DFT results

compound	system	method	remark	result
aniline adsorbed on bare Cu(100)	coverage 0.99 per nm², intact	r2SCAN+rVV10	-	shortest bond from adsorbate C to surface Cu 2.18 angstrom; shortest bond from adsorbate N to surface Cu 2.23 angstrom; largest change in C-C bond length on adsorption 0.039 angstrom; largest change in C-N bond length on adsorption 0.018 angstrom
3-hexyne adsorbed on bare Cu2O(111)	coverage 0.81 per nm², intact	r2SCAN+rVV10	the surface is metastable, as it has a lower form; a bond of the surface opens	shortest bond from adsorbate C to surface Cu 1.90 angstrom; shortest bond from adsorbate C to surface O 1.38 angstrom; largest change in C-C bond length on adsorption 0.188 angstrom